Simulation summary

We ran r2SCAN on Li8AgTa7O24 in P1, No. 1 (remark: the magnetic order is undecided) and found that its largest site-resolved magnetic moment is 0.56 μ_B, its net magnetization is 0.06 T and its magnetic energy difference ΔE = E_other − E_FM (lowest-energy other order) is 0.0 meV per magnetic atom.
When Sc2Al in P6_3/mmc, No. 194 is calculated with r2SCAN+rVV10, the largest site-resolved magnetic moment is 0.31 μ_B, the net magnetization is 0.14 T, the magnitude of the spin polarization at the Fermi level is 52 % and the magnetic energy difference ΔE = E_other − E_FM (lowest-energy other order) is 8 meV per magnetic atom.
When Sc4C2As in Cmcm is calculated with r2SCAN (remark: the magnetic order is undecided), the largest site-resolved magnetic moment is 0.17 μ_B, the net magnetization is 0.00 T, the magnitude of the spin polarization at the Fermi level is 0.00 % and the magnetic energy difference ΔE = E_other − E_FM (lowest-energy other order) is -3 meV per magnetic atom.
When Ti2GaO in P6_3/mmc, No. 194 is calculated with r2SCAN (remark: the magnetic order is undecided), the largest site-resolved magnetic moment is 0.19 μ_B, the net magnetization is 0.00 T, the magnitude of the spin polarization at the Fermi level is 0.00 % and the magnetic energy difference ΔE = E_other − E_FM (lowest-energy other order) is -1 meV per magnetic atom.
When Bi11In20NbSe48 in P1, No. 1 is calculated with r2SCAN+rVV10, the largest site-resolved magnetic moment is 1.31 μ_B, the net magnetization is 0.00 T and the magnetic energy difference ΔE = E_other − E_FM (lowest-energy other order) is -2 meV per magnetic atom.
We ran r2SCAN on In7Ga8Al16MoO48 in C2, No. 5 (remark: the magnetic order is undecided) and found that its largest site-resolved magnetic moment is 1.80 μ_B, its net magnetization is 0.04 T and its magnetic energy difference ΔE = E_other − E_FM (lowest-energy other order) is 0.0 meV per magnetic atom.
When FeCo4Al in P3m1, No. 156 is calculated with r2SCAN+rVV10, the largest site-resolved magnetic moment is 2.98 μ_B, the net magnetization is 1.66 T, the magnitude of the spin polarization at the Fermi level is 57 % and the magnetic energy difference ΔE = E_other − E_FM (lowest-energy other order) is 98 meV per magnetic atom.
We ran r2SCANh on RhGa15Ge4Sb8Te4 in Cm, No. 8 and found that its largest site-resolved magnetic moment is 0.34 μ_B and its net magnetization is 0.01 T.